Simulation summary

Ti2Rh6B (Fm-3m) by r2SCAN meta-GGA -> compression modulus 251 GPa
CsScO2 (P63/mmc) by r2SCAN meta-GGA -> computed bandgap energy 2.9 eV
Sr3(BO3)P (P63/mmc) by HSE06 hybrid DFT -> computed lowest direct bandgap 3.16 eV, computed E<sub>g</sub> (with SOC) 2.91 eV
Be<sub>4</sub>TeSe<sub>3</sub> (Pmm2) by r²SCAN+rVV10 -> volumetric mass density 4.53 g/cc, energy relative to the most stable decomposition products 28 meV/atom, energy of cohesion 4.06 eV atom⁻¹
ZnAl2S4 (Fd-3m) by HSE06 hybrid DFT -> net magnetization 0.0 Bohr magnetons per atom
TlSr<sub>2</sub>AlO<sub>5</sub> (thallium strontium aluminum oxide) (Ima2) by HSE06 hybrid DFT -> formation energy -2.3 eV atom⁻¹
Sc<sub>2</sub>NiAl<sub>4</sub>Ge<sub>2</sub> (scandium nickel aluminum germanide) (I4/mmm) by r2SCAN meta-GGA -> rigidity modulus 66 GPa, Young's modulus (Y) 163 GPa
Cs1 Gd2 O4 Rb1 (No. 59) by r2SCAN meta-GGA -> volumetric mass density 6.73 g/cc, energy relative to the most stable decomposition products 3 meV/atom, energy of cohesion 5.44 eV atom⁻¹
ZnWN<sub>2</sub> (zinc tungsten nitride) (P6<sub>3</sub>/mmc) by r2SCAN meta-GGA (remark: with spin-orbit coupling) -> energy relative to the most stable decomposition products 42 meV/atom
CoPd (P4/nmm), (101) surface by r2SCAN meta-GGA -> work function Φ 4.7 eV
Na<sub>3</sub>La(O<sub>2</sub>)<sub>3</sub> (P2<sub>1</sub>3) by HSE06 hybrid DFT -> computed bandgap energy 5.1 eV
Be<sub>9</sub>C<sub>3</sub>N<sub>2</sub> (P2/m) by r2SCAN meta-GGA -> formation energy -0.6 eV atom⁻¹
SnGe<sub>2</sub>Si<sub>7</sub> (I-4m2) by HSE06 hybrid DFT -> computed lowest direct bandgap 0.60 eV, computed E<sub>g</sub> (with SOC) 0.51 eV
Sr<sub>3</sub>GaN<sub>3</sub> (strontium gallium nitride) (P2<sub>1</sub>/c), (1 0 0)-oriented surface by r²SCAN+rVV10 -> surface energy σ 0.9 J/m²
Ca<sub>2</sub>RuH<sub>6</sub> (calcium ruthenium hydride) (Fm-3m) by HSE06 hybrid DFT -> computed lowest direct bandgap 3.92 eV
SrNiO<sub>2</sub> (strontium nickel oxide) (Pmmm) by r²SCAN+U -> highest magnetic moment on any atom 1.57 μ_B, volume magnetization μ<sub>0M</sub> 0.00 T, energy of the lowest non-ferromagnetic order relative to the ferromagnetic state -129 meV per magnetic atom
K<sub>2</sub>Ra<sub>2</sub>BaO<sub>4</sub> (potassium radium barium oxide) (R-3m) by r2SCAN meta-GGA -> net magnetization 0.0 Bohr magnetons per atom
MgZn<sub>7</sub>O<sub>8</sub> (magnesium zinc oxide) (P3m1) by HSE06 hybrid DFT -> electron complexity factor (HSE06) 1, HSE06 electron effective mass along the lightest direction 0.27 mₑ, HSE06 conduction-band effective mass in the heavy-mass direction 0.27 mₑ, assured electron complexity factor (HSE06) 1, assured electron density-of-states effective mass (HSE06) 0.27 mₑ, min[E<sub>CB2</sub>(k) − E<sub>CB1</sub>(k)] for k near the CBM (HSE06, up to 5 eV) 4.49 eV
Ca<sub>7</sub>SnNb<sub>8</sub>F<sub>48</sub> (calcium tin niobium fluoride) (Cm) by r2SCAN meta-GGA (remark: the magnetic order is undecided) -> net magnetization 0.1 Bohr magnetons per atom
K2TeOF4 (Cmcm), (010) surface by r²SCAN+rVV10 -> surface energy σ 0.2 J/m²
YHf<sub>2</sub>Ta<sub>6</sub>N<sub>10</sub> (yttrium hafnium tantalum nitride) (Pm) by DFT (PBEsol) -> net magnetization 0.0 Bohr magnetons per atom
Mg<sub>4</sub>As<sub>2</sub>Te(3 1 1) slab (Fd-3m) by r²SCAN+rVV10 (remark: perhaps lowered by a distortion) -> surface energy σ 0.8 J/m²
51R-SiC (R3m) by HSE06 hybrid DFT -> computed lowest direct bandgap 4.17 eV [experiment: SiC (cubic, F-43m): smallest direct gap 6.0 eV (300 K)]
Cu3AsSe2S2 (C2) by RPBE -> E<sub>ads</sub>(C) from RPBE 3.54 eV
Mg<sub>2</sub>ZnO<sub>3</sub> (magnesium zinc oxide) (C2/m), (1 3 1)-oriented surface by r2SCAN meta-GGA -> surface energy σ 1.0 J/m²
Hf<sub>5</sub>Zr<sub>3</sub>As<sub>2</sub>N<sub>8</sub>Te<sub>2</sub> (P3m1) by r2SCAN meta-GGA -> compression modulus 145 GPa
Ga<sub>3</sub>Al<sub>5</sub>N<sub>8</sub> (gallium aluminum nitride) (I-43m) by r2SCAN meta-GGA -> V/N 11 Å^3/atom
YAuO<sub>2</sub> (yttrium gold oxide) (R-3m) by r2SCAN meta-GGA -> net magnetization 0.0 Bohr magnetons per atom
MgCu2-type HfMo<sub>2</sub> by r2SCAN meta-GGA -> volumetric mass density 11.43 g/cc, energy relative to the most stable decomposition products -117 meV/atom, energy of cohesion 6.04 eV atom⁻¹, density of states at the Fermi energy 0.47 per eV per atom [experiment: HfMo2 (phase not stated): density 11.5 g/cm³ (approximate)]
Ti<sub>24</sub>Ta<sub>2</sub>O<sub>53</sub> (titanium tantalum oxide) (C2), neutral O vacancy (V<sub>O</sub>) by r²SCAN+U -> M<sub>tot</sub>(with vacancy) − M<sub>tot</sub>(pristine) 1.22 μ_B
NaCl-type MnN by r2SCAN meta-GGA -> V/N 9 Å^3/atom
BaNiC<sub>2</sub> (barium nickel carbide) (P4/nmm) by r2SCAN meta-GGA -> rigidity modulus 23 GPa, Young's modulus (Y) 61 GPa